[r2SCAN meta-GGA] Ni5Ir (Amm2): lattice parameter a = 4.107 Å, unit-cell parameter b = 2.558 Å, lattice constant c = 12.99 Å, crystallographic density D_x = 11.82 g/cm^3, mean nearest-neighbour (NN) spacing = 2.469 Å, average distance between Ni and its 12 nearest neighbours = 2.520 Å